Calculated properties

| formula | space group | system | functional | quadrupole coupling eQVzz/h of ⁶⁹Ga [MHz] | field-gradient asymmetry η | net spin on the atom (in its Voronoi cell) [electrons] | net s spin on the atom (in its PAW sphere) [electrons] | net p spin on the atom (in its PAW sphere) [electrons] | net d spin on the atom (in its PAW sphere) [electrons] |
|---|---|---|---|---|---|---|---|---|---|
| wurtzite gallium nitride | P6₃mc | Mg_{Ga}-B_{Ga}, charge 0, spin 1/2, about C1 symmetry, nucleus: Ga with 4 N at 1.88 to 1.95 Å, 1.94 Å from the atom with the most spin | HSE06 | -19.5 | 0.84 | -0.005 | -0.005 | -0.011 | 0.009 |